According to PBEsol, VOF [P21/c] (+1% [001] uniaxial strain, lateral dimensions fixed) has a net spin moment of 0.67 μB/atom.
At the GFN1-xTB (tight binding) level, Si4Ge3C [P-43m] (+3% [111] uniaxial strain, lateral dimensions fixed) shows a mean density of states in a window of roughly ±0.2 eV centred on E_F of 0.126 states/eV per atom, a total energy per atom referenced to zero strain of 9.189 meV/atom and a uniaxial stress (tension positive) of 4.910 GPa.
At the PBEsol level, NbVN2 [P-6m2] shows a mean density of states in a window of roughly ±0.4 eV centred on E_F of 0.174 states/eV per atom and a relative energy E_rel (reference: P-6 ordering) of 7.176 meV/atom.
According to PBE, 2H-CuGaO2 [P63/mmc] has a unit-cell edge length a of 3.017 angstrom, a c-axis length of 11.54 angstrom, a ρ_calc of 6.032 g/cc and an average nearest-neighbor distance ⟨d_NN⟩ of 1.905 angstrom. As measured, CuGaO2 (R-3m) has a density of 6.034 g/cm³ (X-ray).
At the rev-vdW-DF2 level, GeTa4C4Sn [P3m1] (+1.12% shear strain between [11-20] and [1-100]) shows a mean density of states in a window of roughly ±0.2 eV centred on E_F of 0.300 states/eV per atom.
At the PBE+D3 level, AlInGa2S6 [R3] (+3% uniaxial strain along [11-20], other dimensions held) shows a theoretical band-gap energy of 0.56 eV.
According to PBEsol, HfSnS3O [Cm] (+3.6% uniaxial strain along [010]) (remark: doubtful: the gap is so narrow that the bands may be inverted) has a hole effective mass (harmonic mean over directions) of 1.004 m_e.
At the MACE-MPA-0 (machine-learned potential) level, Cu2NiSn [Pm] ([100] axis strained uniaxially by -0.5%) shows a total energy per atom referenced to zero strain of 0.124 meV/atom and a uniaxial stress (tension positive) of -0.575 GPa.